First-principles data

crystal	space group	theory	states at the Fermi level [per eV per atom]
orthorhombic Au2Zn3Al	Cmcm, No. 63	DFT-r2SCAN	0.22
rhombohedral NaFe3Cl12	R3c, No. 161	r²SCAN+U+rVV10	0.48
trigonal V6C5	P3_112, No. 151	DFT-r2SCAN	0.51
hexagonal LaPdAuSn	P6_3mc, No. 186	DFT-r2SCAN	0.80
orthorhombic Mg6Sn3Bi	Cmc2_1, No. 36	DFT-r2SCAN	0.34
tetragonal NbRu3Ga2	P4/mmm, No. 123	DFT-r2SCAN	0.31
orthorhombic YPd4As2	Cmmm, No. 65	DFT-r2SCAN	0.38
Cr2RhIr	Pmm2	DFT-r2SCAN	0.70